Li3AcAs2 (space group P-3m1) | HSE12 | cell volume per atom 20 Å^3/atom